compound  symmetry  case  method  remark  result
koechlinite (Bi₂MoO₆)  -  -  r²SCAN+rVV10  -  magnetic moment 0.00 μB per atom
B2 Mg2 Rh5 Zn1  P4/mbm  -  r²SCAN  -  volume 12.7 Å³ per atom
Ba4CaCuSi8B4O28  Fmm2  -  PBE0  -  calculated least direct gap 5.23 eV; density 3.74 g/cm³; energy above competing phases 3 meV/atom
Ti4CO5  C2/m  (100) surface  r²SCAN  -  work function 3.35 eV
Sc5 Si4  Pnma  -  r²SCAN  metallic, and in good metals electrons carry most of the heat  Debye mean of the sound speeds 4.61 km/s; highest sound speed in any direction 7.58 km/s; lowest sound speed in any direction 3.57 km/s; acoustic impedance of a polycrystal 23.6 MRayl; least lattice thermal conductivity at 300 K by Cahill's model 1.02 W/(m K)
Co1 N16 Pt7  R-3  -  r²SCAN  -  volume 9.2 Å³ per atom
As1 Se4 Tl3  Pnma  -  a fit to the RPA's screening (on r²SCAN's bands)  -  inverse range of the screening 1.15 Å⁻¹
Ho5 Sb1 Te5  C2/m  -  r²SCAN+rVV10  -  formation energy -1.60 eV per atom